We ran r2SCAN meta-GGA on a neutral Ta-on-In antisite in InTaO4 (I4_1md) (calculated in a cell of 24 atoms) and found that its mean outward relaxation of the nearest neighbours around the defect is -0.136 angstrom and its maximum atomic displacement in the host lattice is 0.199 angstrom. When a neutral Pd vacancy defect (next to 3 Au, 2 Fe and 7 Pd) in FePd3Au (C2/c) (calculated in a cell of 30 atoms) is calculated with r2SCAN meta-GGA, the mean outward relaxation of the nearest neighbours around the defect is -0.039 angstrom and the maximum atomic displacement in the host lattice is 0.095 angstrom. We ran r2SCAN meta-GGA on a neutral Cu vacancy (7-fold site) in ScCu9Al2 (C2/m) (36-atom cell) (remark: doubtful: a label or description may not fit the structure that was computed) and found that its mean outward relaxation of the nearest neighbours around the defect is -0.378 angstrom and its maximum atomic displacement in the host lattice is 2.085 angstrom. We ran r2SCAN meta-GGA on a neutral Ge vacancy defect (site 3 of 3) in Ge5Si7 (P2) (calculated in a cell of 48 atoms) and found that its mean outward relaxation of the nearest neighbours around the defect is -0.254 angstrom and its maximum atomic displacement in the host lattice is 0.426 angstrom. We ran HSE06 hybrid DFT on a neutral Ga-on-Al antisite (site 3 of 4) in GaAl7N8 (Fmm2) (64-atom cell) and found that its mean outward relaxation of the nearest neighbours around the defect is 0.043 angstrom and its maximum atomic displacement in the host lattice is 0.056 angstrom. We ran r2SCAN meta-GGA on a neutral Cr vacancy defect (6-fold site) in CuCr5Se8 (I-4m2) (calculated in a cell of 28 atoms) and found that its mean outward relaxation of the nearest neighbours around the defect is 0.075 angstrom and its maximum atomic displacement in the host lattice is 0.094 angstrom. When a neutral Cd vacancy defect (site 2 of 2) in YCd2SbO6 (R3) (calculated in a cell of 40 atoms) is calculated with r2SCAN meta-GGA, the mean outward relaxation of the nearest neighbours around the defect is 0.168 angstrom and the maximum atomic displacement in the host lattice is 0.198 angstrom. When a neutral Te-on-Be antisite in Mg2BeCd3Te6 (P3m1) (calculated in a cell of 48 atoms) is calculated with HSE06 hybrid DFT, the mean outward relaxation of the nearest neighbours around the defect is 0.377 angstrom and the maximum atomic displacement in the host lattice is 0.421 angstrom.